First-principles data

crystal & functional & remark & result \\
\hline
trigonal Ag$_{2}$F (01$\bar{1}$1) on top of tetragonal Ni$_{3}$P (110) & r²SCAN+rVV10 & - & W$_{sep}$ 1.63 J/m²; shortest interatomic distance across the interface 2.06 Å; work function of Ag$_{2}$F minus that of Ni$_{3}$P -0.222 eV \\
I4/mmm Ba2PbO4(001) on Fm-3m ZrO2(111) & r²SCAN+rVV10 & - & W$_{sep}$ 0.963 J/m²; shortest interatomic distance across the interface 1.92 Å; interface dipole Δ -2.77 eV \\
hexagonal SrIn$_{2}$P$_{2}$ (0001) on top of cubic GaAs (111)B & r²SCAN+rVV10 & - & W$_{sep}$ 1.71 J/m²; shortest interatomic distance across the interface 2.56 Å; interface dipole Δ -0.968 eV \\
pyrite-type CuS$_{2}$ (100) on top of hexagonal Ti$_{2}$AlC (0001) & r²SCAN+rVV10 & - & W$_{sep}$ 5.29 J/m²; shortest interatomic distance across the interface 2.28 Å; work function of CuS$_{2}$ minus that of Ti$_{2}$AlC 0.538 eV \\
orthorhombic IrSi (011) on top of α2-Ti$_{3}$Al (10$\bar{1}$0) & r²SCAN+rVV10 & - & W$_{sep}$ 3.89 J/m²; shortest interatomic distance across the interface 2.32 Å; work function of IrSi minus that of Ti$_{3}$Al 1.27 eV \\
hexagonal Nb$_{2}$AlC (0001) on top of orthorhombic SiSe$_{2}$ (110), fit 4 & r²SCAN+rVV10 & this method failed a lab check: work of separation & W$_{sep}$ 2.13 J/m² \\
Fm-3m KH(110) on I-42d AgGaSe2(101) & r²SCAN+rVV10 & - & W$_{sep}$ 0.898 J/m²; shortest interatomic distance across the interface 1.70 Å; interface dipole Δ -2.30 eV \\
tetragonal W$_{5}$Si$_{3}$ (100) on top of α-Ta (100), fit 3 & r²SCAN+rVV10 & - & W$_{sep}$ 3.72 J/m²; shortest interatomic distance across the interface 2.49 Å; work function of W$_{5}$Si$_{3}$ minus that of Ta 0.482 eV \\
hexagonal AlB$_{2}$ (10$\bar{1}$2) on top of orthorhombic As$_{2}$O$_{5}$ (100) & r²SCAN+rVV10 & this method failed a lab check: work of separation & W$_{sep}$ 5.17 J/m² \\
orthorhombic YGe$_{3}$ (010) on top of monoclinic CuAl (001) & r²SCAN+rVV10 & - & W$_{sep}$ 2.54 J/m²; shortest interatomic distance across the interface 2.51 Å; work function of YGe$_{3}$ minus that of CuAl 0.309 eV \\
cubic TiC (100) on top of orthorhombic LaOS (201) & r²SCAN+rVV10 & this method failed a lab check: work of separation & W$_{sep}$ 1.10 J/m² \\
orthorhombic GeS (100) on top of tetragonal BaO$_{2}$ (110) & r²SCAN+rVV10 & - & W$_{sep}$ 0.511 J/m²; shortest interatomic distance across the interface 1.98 Å; interface dipole Δ 1.43 eV \\
Fm-3m GeTe(100) on R-3 CrCl3(0001) & r²SCAN+rVV10 & - & W$_{sep}$ 0.270 J/m²; shortest interatomic distance across the interface 3.72 Å; interface dipole Δ -0.540 eV \\
tetragonal RbAgO (101) on top of trigonal SrSb$_{2}$O$_{6}$ (10$\bar{1}$1) & r²SCAN+rVV10 & - & W$_{sep}$ 0.755 J/m²; shortest interatomic distance across the interface 1.97 Å; interface dipole Δ -2.30 eV \\
Pa-3 MgTe2(100) on P3121 Se(10-10) & r²SCAN+rVV10 & - & W$_{sep}$ 0.241 J/m²; shortest interatomic distance across the interface 3.13 Å; interface dipole Δ 0.0137 eV \\
bcc Nb (100) on top of L12 VIr$_{3}$ (100), fit 4 & r²SCAN+rVV10 & - & W$_{sep}$ 5.22 J/m²; shortest interatomic distance across the interface 2.47 Å; work function of Nb minus that of VIr$_{3}$ -1.60 eV \\
Im-3m Na(110) on P6/mmm YGa2(0001) & r²SCAN+rVV10 & - & W$_{sep}$ 1.45 J/m²; shortest interatomic distance across the interface 2.89 Å; work function of Na minus that of YGa$_{2}$ -1.46 eV \\
fluorite ThO$_{2}$ (110) on top of tetragonal ZnSiAs$_{2}$ (110) & r²SCAN+rVV10 & - & W$_{sep}$ 1.52 J/m²; shortest interatomic distance across the interface 1.67 Å; interface dipole Δ -3.30 eV \\
tetragonal Ba$_{4}$Sb$_{2}$O (001) on top of cubic Cs$_{2}$SnCl$_{6}$ (100) & r²SCAN+rVV10 & - & W$_{sep}$ 0.201 J/m²; shortest interatomic distance across the interface 3.08 Å; interface dipole Δ 0.428 eV \\
CsCl-type NdHg (110) on top of monoclinic Ta$_{6}$S (10$\bar{1}$) & r²SCAN+rVV10 & - & W$_{sep}$ 2.64 J/m²; shortest interatomic distance across the interface 2.79 Å; work function of NdHg minus that of Ta$_{6}$S -0.491 eV \\
P213 RuSi(110) on P3221 SiO2(01-11) & r²SCAN+rVV10 & - & W$_{sep}$ 1.39 J/m²; shortest interatomic distance across the interface 1.67 Å; interface dipole Δ 0.217 eV \\
hexagonal MoS$_{2}$ (0001) on top of tetragonal SrMoO$_{4}$ (101) & r²SCAN+rVV10 & - & W$_{sep}$ 0.327 J/m²; shortest interatomic distance across the interface 2.85 Å; interface dipole Δ 0.162 eV \\
Be (0001)–BaF$_{2}$ (111) (fluorite type) interface & r²SCAN+rVV10 & this method failed a lab check: a work of adhesion's change between two substrates & W$_{sep}$ 0.570 J/m²; work of adhesion W$_{ad}$ (at most 2γ_metal) 0.566 J/m²; wetting angle 136 deg \\
R-3m RbTmS2(0001) on P21/m Zn3Mo2O9(001) & r²SCAN+rVV10 & - & W$_{sep}$ 0.302 J/m²; shortest interatomic distance across the interface 3.00 Å; interface dipole Δ -3.24 eV \\